Simulation summary

gaseous BiH3, name: bismuth trihydride by binary-encounter-Bethe (BEB) theory on G0W0 levels//ωB97X-D3(BJ) (remark: this method missed its lab check) -> maximum total electron ionization cross section σ_max 6.54 Å²
zinc-blende CdTe, (P_Te–P_Te) defect complex, charge +1, C2v symmetry, local vibrational mode: the highest of 5, shared by the defect's P and P by DFT (r2SCAN) -> fractional contribution of one of the defect's two phosphorus atoms to the kinetic energy of the mode 0.50, proportion of the vibrational mode's kinetic energy carried by the other atom of the defect's P pair 0.50, angular deviation from ⟨110⟩ of the motion of the other atom of the defect's phosphorus pair 6 degrees
Mo(N(CH3)2)4 adsorbed on the (110) face of molybdenum precovered with 14.3 aluminum atoms per square nanometre, slab cell with a surface area of 1.75 nm² by rev-vdW-DF2 -> sum of net atomic Bader charges over the adsorbate 0.32 e, change in surface work function after adsorption -1.39 eV, highest-frequency harmonic mode of the adsorbate 3010 cm⁻¹
Ga migration along the Σ5 (310)[001] symmetric tilt grain boundary in fcc Rh by DFT (r2SCAN) (remark: this method missed its lab check; may depend on the cell's width) -> [001] diffusion activation energy, migration plus any defect formation 2.06 eV, minimum activation energy over directions, referenced to bulk diffusion -1.77 eV, Ea,gb(min) − Ea,bulk + ΔE_seg -2.07 eV
GeTe (space group R3m), polar rhombohedral phase, resolved shear on (10-11) in [-12-10], other stresses zero by DFT (r2SCAN) (remark: this method missed its lab check; the functionals may not fail in the same way; the crystal gives way abruptly) -> ideal shear strength τ_max (first peak of true stress vs. strain) 2.04 GPa
amorphous In-Ga-Zn oxide (In:Ga:Zn = 3:1:1), O atom (neighbours Zn at 2.01 Å (which has 5 O), Zn at 2.07 Å (4 O), In at 2.11 Å (5 O), Zn at 2.13 Å (5 O)), defect-free, quenched sample 8, 1 eV broadening, energy scale calibrated to ZnO's measured peak by LAK with a full core hole on r2SCAN geometries (remark: not checked against measurements; a learned potential made the glass) -> oxygen K-edge photoabsorption cross section at peak 1 of 3 1.07 Mb, O K-edge absorption cross section at the 2nd of 3 peaks 0.44 Mb, maximum cross-section of the 3rd of 3 peaks in the O K-edge absorption spectrum 0.47 Mb
non-crystalline Ga2O3, O atom (bonded to 3 Ga; 3.46 Å from the defect) at an O vacancy (charge +2; the missing O was bonded to 3 Ga; nearest metals Ga at 2.3 Å, Ga at 2.3 Å, Ga at 2.5 Å, Ga at 3.1 Å and Ga at 3.1 Å) by DFT (r2SCAN) (remark: such values missed their lab check; a learned potential made the glass) -> ¹⁷O quadrupole coupling C_Q (eQV_zz/h) 6.27 MHz, electric-field-gradient (EFG) asymmetry η 0.27
Ti monomer on bare NiAl(110), unreacted on the surface by RPBE (remark: the same calculation in r2SCAN+rVV10 missed its lab check) -> binding energy relative to the free atom (positive = bound) 3.59 eV
Pt at the coincidence interface between Ru(0001) and β-Si3N4(0001), areal solute density 1/1.58 nm⁻², commensurate 25:3 surface cells, θ = 30°, ε(Si3N4) = 2.6%, 2.6% by RPBE (remark: not checked against measurements; an idealized interface, with no sites tried inside the Si3N4) -> segregation energy at the most stable site, relative to a substitutional site in bulk Ru (negative = favorable segregation) -0.66 eV
the reaction Al(CH3)3F* → Al(CH3)3* + F* on Pt(111) by RPBE//rev-vdW-DF2 (remark: this method puts whole depositions too far uphill; a bond is so stretched that an adsorbate may be little more than its pieces) -> reaction energy relative to isolated adsorbed species, without coadsorbate interactions 1.44 eV
cubic diamond (C), (B_C–V_C) defect complex, spin-polarized, total moment 1 μB at charge state 0 and 2 μB at charge state -1 by DFT (r2SCAN) (remark: such values missed their lab check) -> emission linewidth at 0 K for electron capture by the 0 charge state 0.23 eV, luminescence band width at 0 K for capture of a hole by the defect with charge -1 0.22 eV
cubic SrTiO3 (Pm-3m) with Ce on 6.25% of the Sr sites (1.0×10²¹ cm⁻³), periodic array of neutral dopants, at the undoped r2SCAN lattice by DFT (r2SCAN) (remark: not checked against measurements; forms that distort the whole host were lower) -> mean normal strain (εxx + εyy + εzz)/3 on freeing the cell 0.011 %, linear lattice strain per unit dopant concentration 0.10 Å³, calculated energy gap change attributable purely to doping-induced lattice strain -0.001 eV
the aqueous cleavage of the Si-N bond of SiF3-NHBH2 (a cluster model of SiBN) by F⁻, 3 further explicit waters, etchant at 1 mol/L, associative path by LC-ωPBE-D3(BJ)/SMD//B3LYP-D4 (remark: this method missed its lab check; the change with temperature is unreliable; ωB97M-V's Si-N barriers are far below those from measured etch rates) -> log10 of the per-bond transition state theory rate in s⁻¹ at 80 °C in 1 M etchant 2.0
Ir(cyclo[C(CHCH3)CHCHCHCH])(chd)* dissociation on Ir(111) (forming Ir(chd)* + cyclo[C(CHCH3)CHCHCHCH]*), chd: 1,3-cyclohexadiene by harmonic transition-state theory on rev-vdW-DF2 (remark: this method missed its lab check on barriers; an adsorbate's ring lies on the surface, and has nearly left its metal) -> log10(k1/s⁻¹), forward step, T = 200 °C 8.4, log10(k1/s⁻¹), forward step, T = 300 °C 9.5, log10(k1/s⁻¹), forward step, T = 400 °C 10.2
gaseous Zr(tBu)Cl3, name: (tert-butyl)trichlorozirconium by binary-encounter-Bethe (BEB) theory on G0W0 levels//ωB97X-D3(BJ) (remark: not checked against measurements) -> total ionization cross section at an incident electron energy of 10 eV 0.129 Å², total ionization cross section at an incident electron energy of 12 eV 0.481 Å², total ionization cross section at an incident electron energy of 15 eV 3.60 Å², total ionization cross section at an incident electron energy of 20 eV 9.96 Å², total ionization cross section at an incident electron energy of 30 eV 18.5 Å², total ionization cross section at an incident electron energy of 50 eV 25.1 Å²
bare Ge(100) in the p(2×2) buckled-dimer reconstruction, surface Ge atom (bonded to 3 Ge, and to C of the adsorbate; 0.4 Å below the adsorbate-free surface's top heavy atom) beside reacted AlEt3 (split into C4H10Al (on Ge) and C2H5 (on Ge)), adsorbed at a surface density of 0.78 × 10¹⁴ per cm² by r2SCAN+rVV10 (remark: other products may be lower) -> min. Ge-Ge bond distance 2.46 Å, d_max(Ge–Ge) 2.50 Å, d(Ge–C_ads) 1.98 Å
monoclinic ZrO2 (space group P21/c), Ge on Zr's site next to Nb on Zr's site, charge -2, spin 1/2, about C1 symmetry, nucleus: Nb with 7 O at 2.00 to 2.28 Å, part of the defect and with the most spin by hybrid DFT (HSE06) (remark: transition-metal guests' couplings missed their lab check; much of the isotropic part may be the PAW potential's error; the PAW potential put a test molecule's isotropic part far off; the orbital term is left out, and may be large) -> ⁹³Nb HFC principal value (smallest in magnitude) -82.4 MHz, intermediate-magnitude principal value of the ⁹³Nb hyperfine tensor -236 MHz, largest-magnitude ⁹³Nb A-tensor eigenvalue -447 MHz, core-polarisation contribution to A_iso(⁹³Nb) -48.4 MHz
amorphous In-Ga mixed oxide with a molar In-to-Ga ratio of 1:1, In atom (bonded to 6 O; to 5 O without the defect; 3.83 Å from the defect) at an O vacancy (charge +2; the missing O was bonded to 3 In; nearest metals In at 2.7 Å, In at 2.7 Å, Ga at 2.8 Å, In at 2.9 Å and In at 3.2 Å) by HSE06 on r2SCAN geometries (remark: such values missed their lab check, which had only other elements; a learned potential made the glass) -> nuclear quadrupole interaction constant C_Q(¹¹⁵In) 211 MHz
substitutional Zn on the Ru site in amorphous Ru80P20, unweighted average over sites by RPBE on r2SCAN geometries (remark: not checked against measurements; a learned potential made the glass) -> substitutional formation energy referenced to bulk Zn and bulk Ru -0.11 eV
gaseous Mn(iPr-amd)2⁺, quintet, cation of: bis(N,N'-diisopropylacetamidinato)manganese by ωB97X-D3(BJ) -> zero-point energy 13.441 eV
gaseous Ru(allyl)2(cod), name: bis(allyl)(1,5-cyclooctadiene)ruthenium by binary-encounter-Bethe (BEB) theory on G0W0 levels//ωB97X-D3(BJ) (remark: not checked against measurements) -> maximum total electron ionization cross section σ_max 47.3 Å², electron kinetic energy at the ionisation cross-section peak (E_peak) 70 eV
the aqueous cleavage of the B-O bond of B(OH)F-OSi(OH)3 (a cluster model of borosilicate glass) by H2PO4⁻, 3 further explicit waters, etchant at 1 mol/L, associative path by ωB97M-V/SMD//B3LYP-D4 (remark: this method missed its lab check) -> ΔE_elec of the reactant complex vs. separated reactants -62.8 kJ/mol, E_elec rel. to isolated reactants (INT, adduct) -92.1 kJ/mol, electronic energy of the second transition state (B–O bond breaking with hydrogen transfer) with respect to the isolated reactants -49.4 kJ/mol, relative electronic energy of the product complex (separated reactants set to zero) -76.5 kJ/mol
α-quartz SiO2(0001) slab terminated with 9.7 fluorine atoms per nm², etch step (*O)SiF3 + *Si-F → *O-*Si + SiF4(g) (SiF4 leaving, with a neighbour's F; once the site has reacted with 1 HF), A_cell = 1.44 nm² by rev-vdW-DF2//r2SCAN+rVV10 (remark: not checked against measurements; the atom is taken from another neighbour than the equation's) -> reaction energy (to the separated products, at the best site found) 1.93 eV
Ti-O bond breaking by H2O in the water-solvated TiF3-OTi(OH)3 cluster model of TiO2, +3 explicit H2O, pure H2O, hydrolysis by LC-ωPBE-D3(BJ)/SMD//B3LYP-D4 (remark: this method missed its lab check; includes the metal's uptake of water; the metal may hold too few waters; forms with a further bridge, which can be much lower, were left out) -> reactant-complex free energy at 25 °C, referenced to the free reactants -38.2 kJ/mol, Gibbs energy of activation Δ‡G from separated reactants (titanium–oxygen bond cleavage, T = 25 °C) 9.2 kJ/mol, G_rel of the product complex (25 °C, reference: infinitely separated reactants) -6.5 kJ/mol
InGaZnO4 in a low-density amorphous state at 4.75 g/cm³, O atom (bonded to 2 In and 1 Ga; to 3 In and 1 Ga without the defect; 2.39 Å from the defect) at interstitial H (charge -1; as a hydroxyl; nearest metals In at 2.5 Å, Zn at 2.7 Å, Zn at 2.7 Å, In at 3.6 Å and Ga at 3.6 Å) by LAK on r2SCAN geometries (remark: such values missed their lab check; a learned potential made the glass; metals trap two of the electrons, and in HSE06 such forms are almost never as stable as charge +1; the sign means little, as η is near 1) -> ¹⁷O quadrupole coupling C_Q (eQV_zz/h) -3.15 MHz
α-Al2O3 (space group R-3c), vanadium atom occupying an aluminum lattice site, ground-state configuration in each charge state by DD-r2SCAN (remark: not checked against measurements) -> (1+/0) thermodynamic transition level above the valence band edge 3.31 eV, pressure derivative of the (+1/0) level position above the valence-band maximum 9 meV/GPa, pressure derivative of the (+1/0) level depth below the conduction-band minimum 41 meV/GPa
gaseous iPr-amd, name: the neutral radical of the N,N'-diisopropylacetamidinato ligand by binary-encounter-Bethe (BEB) theory on G0W0 levels//ωB97X-D3(BJ) (remark: not checked against measurements) -> rate coefficient for ionization by electron impact (Maxwell–Boltzmann distribution, k_BT_e = 2 eV) 5.4e-16 m³/s, rate coefficient for ionization by electron impact (Maxwell–Boltzmann distribution, k_BT_e = 3 eV) 4.7e-15 m³/s, rate coefficient for ionization by electron impact (Maxwell–Boltzmann distribution, k_BT_e = 5 eV) 3.3e-14 m³/s, rate coefficient for ionization by electron impact (Maxwell–Boltzmann distribution, k_BT_e = 10 eV) 1.8e-13 m³/s
diamond cubic Si (space group Fd-3m), (S_Si–Te_Si) defect complex, charge +2, C3v symmetry, atom: the defect's S, with 3 Si as neighbours by PBEsol at r2SCAN's lattice -> highest single-atom vibrational wavenumber in a 64-site cell with one k-point and all other atoms frozen 306 cm⁻¹
product complex of the gas-phase abstraction V(N(CH3)2)4 + OH → V(CH3NCH2)(N(CH3)2)3 + H2O, triplet state by ωB97X-D3(BJ) -> length of the C–H bond that is cleaved in the reaction 3.11 Å, MBO of the C–H bond that breaks in the reaction 0.00, separation of the oxygen and hydrogen atoms between which the reaction forms a bond 0.98 Å, Mayer bond order of the O–H bond formed in the reaction 0.96
intermetallic NbAl3 (space group I4/mmm), D0₂₂, equal biaxial tensile strain within the (100) plane, zero stress along the plane normal by DFT (r2SCAN) (remark: past the first instability in r2SCAN) -> lowest Christoffel eigenvalue ρv² over all propagation directions (10% biaxial strain) 25.0 GPa
amorphous indium gallium magnesium oxide (In:Ga:Mg = 1:1:1 in atomic ratio) with interstitial hydrogen, avg. over sites by HISS + transition-state theory with r2SCAN prefactors (remark: a learned potential made the glass; not checked against measurements; in r2SCAN it would probably ionise first at some sites) -> log10(k/s⁻¹) of the lowest-barrier metal-to-metal H hop at 100 °C, q = -1 0.8, log10(k/s⁻¹) of the lowest-barrier metal-to-metal H hop at 250 °C, q = -1 4.3, log10(k/s⁻¹) of the lowest-barrier metal-to-metal H hop at 400 °C, q = -1 6.3
Mo3Al (space group Pm-3n), free-standing 0.61 nm thick (110) film, 7 atomic layers, both faces Mo-terminated and cut 0.87 Å above the next Al layer by DFT (r2SCAN) (remark: magnetic here, unlike the bulk, perhaps spuriously) -> optimized spacing between layers 1 and 2, counted from the top surface 0.551 Å, optimized spacing between layers 2 and 3, counted from the top surface 1.061 Å, optimized spacing between layers 3 and 4, counted from the top surface 0.802 Å